| crystal | space group | system | functional | remark | result |
|---|---|---|---|---|---|
| H/Si(110) | - | reaction Ge2H6(g) + H* → GeH3* + GeH4(g) (exchange with a surface group; the molecule's Ge atom gives one of its own H atoms to the leaving group, and takes the surface's) at a surface Si atom, 1.25 nm² surface cell | ωB97M-V//r²SCAN+rVV10 with a CCSD(T) cluster correction | not checked against measurements | E_ads before reaction (negative = bound) -0.30 eV; E(separated products) − E(separated reactants) -0.10 eV; ΔE_rxn from the separated reactants to the adsorbed products, prior to desorption -0.31 eV; energy cost of desorbing the gaseous product from the surface 0.20 eV |
| EtSH adsorbed on bare TiN(111), ending in Ti | - | coverage 1.08 per nm², intact | r²SCAN+rVV10 | this method missed its lab check; the slab's magnetism is unchecked; the slab's magnetism is probably much exaggerated; at best metastable, as a reacted form is lower in r2SCAN+rVV10 | adsorption energy E_ads (negative = exothermic) -1.98 eV |
| first transition state in the aqueous cleavage of the Si-O bond of Si(OH)-O at a bridgehead of the cage Si(OSiH2O)3SiH (a cluster model of SiO2) by OH⁻ | - | 3 further explicit waters, etchant at 1 mol/L, associative path; at this point: Si-O forms and 2 H transfers | B3LYP-D4/C-PCM | - | distance between the central Si and the leaving O 1.701 Å; magnitude of the imaginary frequency ν‡ 379 cm⁻¹; internuclear distance of the nascent Si–O bond 2.212 Å; bond angle between the attacking and departing groups 179 ° |
| amorphous InGaZnO4 (cooled at 3 K/ps) | - | Zn atom (bonded to 4 O; 3.26 Å from the defect) at an O vacancy holding one H (charge -1; as H on metal; the missing O was bonded to 2 Ga and 1 Zn; nearest metals Ga at 1.6 Å, Zn at 1.7 Å, Ga at 2.1 Å, Ga at 3.1 Å and Zn at 3.5 Å) | LAK on r²SCAN geometries | such values missed their lab check; a learned potential made the glass; it may ionize in a larger cell; metals trap two of the electrons, and in HSE06 such forms are almost never as stable as charge +1 | ⁶⁷Zn NQCC (C_Q) -19.5 MHz |
| amorphous indium-zinc oxide (1:5 In:Zn) | - | Zn atom (bonded to 4 O; 3.65 Å from the defect) at an O vacancy (charge 0; the missing O was bonded to 1 In and 4 Zn; nearest metals Zn at 1.7 Å, Zn at 1.7 Å, In at 2.3 Å, Zn at 2.3 Å and Zn at 2.4 Å) | r2SCAN | such values missed their lab check; a learned potential made the glass; it may ionize in a larger cell | ⁶⁷Zn NQCC (C_Q) -19.8 MHz; electric field gradient asymmetry parameter 0.55 |
| MgCl2(10-14) slab | - | reaction Mg(CH3)* + Cl* → Mg vacancy + MgCl(CH3)(g) at a top Mg atom (originally bonded to 5 Cl), 1.56 nm² surface cell | r²SCAN+rVV10 | not checked against measurements | energy change on desorption of the etch product 2.80 eV |
| Si2Cl6 adsorbed on Ni/Si-terminated NiSi(111) precovered with 2.6 Si per nm² | - | 1.16 nm² cell | RPBE//rev-vdW-DF2 | the same calculation in rev-vdW-DF2 missed its lab check on clean surfaces | E_ads (negative if bound) 0.37 eV; adsorption energy difference from the bare surface (positive if weaker) -0.02 eV |
| the aqueous conversion of [Fe(CN)3(H2O)3] (octahedral, doublet, ligand bound by 3 C) to [Fe(CN)3(H2O)3] (octahedral, sextet, ligand bound by 3 C) | - | ligand, in any protonation state: cyanide | ωB97M-V/SMD//B3LYP-D4 with no outer waters | not checked against measurements | ΔG⦵ at 25 °C 31.7 kJ/mol |
| SiF3CH3 on the Si-terminated C49-TiSi2(021) surface (a < c < b) | - | - | RPBE//rev-vdW-DF2 | the same calculation in rev-vdW-DF2 missed its lab check | E_ads (negative if bound) 0.07 eV; E_f (vs. CH4(g), SiH4(g), HF(g), H2(g)) -3.31 eV |
| 3-atom Ni nucleus on an Al(111) substrate | - | most stable configuration found, no reaction with the surface | RPBE | the same calculation in r2SCAN+rVV10 missed its lab check; rests on an intact structure that is metastable against reacting with the surface | average adatom–adatom binding energy per atom of the cluster, isolated-adatom reference (positive = attractive) 0.28 eV; single-atom removal energy, referenced to an isolated adatom on the surface 0.52 eV; E_form per atom (vs. bulk metal) 0.20 eV; E_bind per atom, free-atom reference (positive = stable) 3.93 eV |
| ligand-exchange equilibrium [Ru(H2O)6]³⁺ + C6H4NO2⁻ ⇄ [Ru(C6H4NO2)(H2O)4]²⁺ + 2 H2O in aqueous medium | - | ligand, in any protonation state: picolinate | ωB97M-V/SMD//B3LYP-D4 with no outer waters | this method missed its lab check; the method's mean absolute error on like measurements is 8.1 log units | log₁₀ K_bind (25 °C) 27.1; standard Gibbs free energy of reaction at 25 °C -154.5 kJ/mol |
| gaseous SnCl2I2 | - | name: dichlorodiiodotin | ωB97M-V//ωB97X-D3(BJ) | - | contribution of iodine 5p atomic orbitals to the molecular orbital holding the excess electron in the relaxed anion 48 %; contribution of tin 5s atomic orbitals to the molecular orbital holding the excess electron in the relaxed anion 30 %; contribution of chlorine 3p atomic orbitals to the molecular orbital holding the excess electron in the relaxed anion 11 %; contribution of tin 5p atomic orbitals to the molecular orbital holding the excess electron in the relaxed anion 7 %; root-mean-square orbital radius r_rms of the excess electron (relaxed anion) 2.8 Å |
| the gas-phase reaction AsH2(NH2) → AsH + NH3 | - | - | ωB97M-V//PBE0-D3(BJ) | not checked against measurements; the products need a change of spin | ΔH^‡(298 K), single step 198.8 kJ/mol; one-step activation free energy at 298 K and 1 bar 198 kJ/mol; one-step activation free energy at 500 K and 1 bar 198 kJ/mol; one-step activation free energy at 700 K and 1 bar 198 kJ/mol |
| isolated neutral Cr–Pt atom pair | - | lowest state found, referenced to the free atoms | scalar-relativistic CCSD(T) | not checked against measurements; lacks spin-orbit coupling, which matters here | interatomic potential at 1.6 Å 5.062 eV |
| Ru (0001), bare | - | reaction BuNH2 → C4H10N* + H* (by C-H scission; BuNH2 = butylamine), 1.01 nm² supercell | RPBE//r²SCAN+rVV10 | not checked against measurements | ΔE_rxn (separated reactants → adsorbed products) 0.02 eV |
| Y,F-codoped polar orthorhombic HfO2 (Pca2₁) with Y on 12.5% of cation sites and F on 6.25% of anion sites | - | cell relaxed to zero stress, single Hf28Y4O60F4 SQS, all units switched together through Pbcm, oxygen penetrating the cation planes | r2SCAN | not checked against measurements | ferroelectric switching barrier 163.8 meV per formula unit; energy difference between the reversed and initial states at fixed dopant positions 10.2 meV per formula unit; Ps = ΔP/2 along the c axis 64.5 μC cm⁻² |
| diamond (Fd-3m) with B_C defects at a concentration of 2.8×10²¹ cm⁻³ (site fraction 1.56%) | - | without spin-orbit coupling, periodic arrangement of neutral dopant atoms, undoped bulk r2SCAN cell dimensions | HSE06 on r²SCAN geometries | not checked against measurements | Fermi level position below the valence band maximum 0.521 eV; E_CBM − EF 5.607 eV |
| gas-phase reaction [Al(NHMe)3]2 → 2 Al(NHMe)3 | - | - | a collision-limit estimate on CCSD(T)//PBE0-D3(BJ) | not checked against measurements | log10 of the upper-bound first-order rate constant (s⁻¹) in the high-pressure limit at 200 °C -4.1; log10 of the upper-bound first-order rate constant (s⁻¹) in the high-pressure limit at 300 °C 0.1; log10 of the upper-bound first-order rate constant (s⁻¹) in the high-pressure limit at 400 °C 3.1 |
| gas-phase dissociative ionization e⁻ + ZnMe(SH) → Zn(SH)⁺ + CH3 + 2 e⁻ | - | - | PBE0-D3(BJ)//ωB97X-D3(BJ) | not checked against measurements | minimum energy thermochemically required for the reaction at 0 K 11.22 eV |
| substrate-free HfO2 film 3 cation layers thick, cut parallel to the (111) plane of the cubic Fm-3m crystal | - | both faces clean, not allowed to lower its symmetry | r²SCAN+rVV10 | not checked against measurements; keeps its phase only while its symmetry is held | surface energy σ (mean of both faces) 1.34 J m-2; E_rel (reference: bulk monoclinic P21/c) 818.8 meV per cation; energy relative to the most stable structure found for this film 11 meV per cation; magnitude of the vacuum-level offset between the two faces 0.00 eV |
| dissociation of adsorbed Al(CH3)I2 into Al(CH3)I* and I* on Al-terminated Al3Ta(110) | - | - | harmonic transition-state theory on r²SCAN+rVV10//rev-vdW-DF2 | the same calculation in rev-vdW-DF2 missed its lab check on barriers | decadic logarithm of the forward rate coefficient in s⁻¹ at 200 °C 8.7; decadic logarithm of the forward rate coefficient in s⁻¹ at 300 °C 9.4; decadic logarithm of the forward rate coefficient in s⁻¹ at 400 °C 9.9; log₁₀(k_−1/s⁻¹), reverse step, per site with θ = 1 for each reacting adsorbate, T = 300 °C 11.4; log10 of the reaction probability per incident gas molecule at 300 °C 0.0 |
| Ca2MgPt2 | Immm | - | r²SCAN + Boltzmann transport | this method missed its lab check | ρph along the a axis at 295 K 8.11 uOhm cm; ρph along the b axis at 295 K 8.43 uOhm cm; phonon-limited electrical resistivity along c at 295 K 12.6 uOhm cm; ρph,avg at 295 K (average over directions) 9.34 uOhm cm |
| Al3Y | P63/mmc | Al-Y divacancy | RPBE + transition-state theory with r²SCAN vibrations | the same calculation in r2SCAN missed its lab check on diffusion in compounds; a lower path may exist | base-10 logarithm of the point-defect diffusivity (cm²/s) at 300 °C for migration within the basal plane -20.4 |
| gas-phase reaction TiF4 → TiF3 + F | - | - | a collision-limit estimate on CCSD(T)//PBE0-D3(BJ) with Lindemann falloff | not checked against measurements | log10 of the upper limit to the rate constant in s⁻¹ at 300 °C in 100 Pa of N2 -33.1 |
| orthorhombic MgAlSi | No. 62 | after r2SCAN structural relaxation, unit cell with b < a < c | HSE06 + Boltzmann transport with a constant mean free path | the same calculation in r2SCAN missed its lab check; so anisotropic that a polycrystal's value can lie far from the mean | apparent carrier conc. n_Hall at 295 K (from magnitude of avg. RH) 4.08 ×10²² cm⁻³; carrier Hall mobility normalised to a mean free path of 1 nm at 295 K 1.03 cm² V⁻¹ s⁻¹ |
| interstitial H in amorphous In-Ga-Zn oxide (In:Ga:Zn = 5:1:6) | - | 162-atom sample no. 5 | HISS | a learned potential made the glass; not checked against measurements | thermodynamic transition level (+1/-1) below EC (most favorable site per charge state, only hydride configurations at q = -1) -0.47 eV; CTL (+1/-1) depth from the CBM, most stable site at each charge -0.29 eV |
| (010) 180° DW in polar Pca21-phase ZrO2 | - | tetragonal distortion pattern preserved, polar layers aligned, strain perpendicular to the polar axis of 0% along a and -3% along b | LDA on r²SCAN+rVV10 geometries | not checked against measurements | DW energy 450.9 mJ/m²; rigid-wall hopping barrier for one step, O staying in its cation tetrahedron 0.0 mJ/m² |
| the reaction C2H5* → CH3CH* + H* on Rh(211) | - | - | harmonic transition-state theory on r²SCAN+rVV10//rev-vdW-DF2 | the same calculation in rev-vdW-DF2 missed its lab check on barriers; the slab's lower magnetic state isn't used | decadic logarithm of the forward rate coefficient in s⁻¹ at 200 °C 10.5; decadic logarithm of the forward rate coefficient in s⁻¹ at 300 °C 10.9; decadic logarithm of the forward rate coefficient in s⁻¹ at 400 °C 11.3; log₁₀(k_−1/s⁻¹), reverse step, per site with θ = 1 for each reacting adsorbate, T = 300 °C 8.0 |
| zinc-blende InP | F-43m | Si on In's site next to a vacancy of In, charge -2, Cs symmetry, local vibrational mode: the highest of 6 found about its light atoms, mainly a stretch of P-Si | HSE06 at r²SCAN's lattice | further local modes may be missing | ω_harm (64-site cell, 1 k-point) 454 cm⁻¹ |
| bond scission of adsorbed CH3CH(CH3)OH that gives CH3CH(CH3)O* and H* on copper (111) | - | - | optB88-vdW//rev-vdW-DF2 | the same calculation in rev-vdW-DF2 missed its lab check | reaction barrier measured from the adsorbed reactant 1.13 eV; transition-state energy relative to the gas-phase reactant 0.51 eV |
| amorphous phase of In-Ga-Zn-O with 4:2:3 cation stoichiometry | - | O atom (neighbours Ga at 1.93 Å (which has 5 O), Zn at 2.02 Å (5 O), In at 2.24 Å (6 O), In at 2.26 Å (6 O)), pristine, quenched model 2, 1 eV broadening, energies calibrated against the measured ZnO peak | LAK with a full core hole on r²SCAN geometries | not checked against measurements; a learned potential made the glass | oxygen K-edge photoabsorption cross section at peak 1 of 2 0.94 Mb; absolute height of the 2nd of 2 peaks in the oxygen K-edge absorption spectrum 0.84 Mb |
| transfer of one hydrogen atom from adsorbed Mo(NH2)Br2 to the Mo/N-terminated β-Mo2N(001) surface to leave adsorbed Mo(NH)Br2 | - | - | harmonic transition-state theory on optB88-vdW//rev-vdW-DF2 | the same calculation in rev-vdW-DF2 missed its lab check on barriers | decadic logarithm of the forward rate coefficient in s⁻¹ at 200 °C -0.4; decadic logarithm of the forward rate coefficient in s⁻¹ at 300 °C 2.1; decadic logarithm of the forward rate coefficient in s⁻¹ at 400 °C 3.8; log₁₀(k_−1/s⁻¹), reverse step, per site with θ = 1 for each reacting adsorbate, T = 300 °C 1.3 |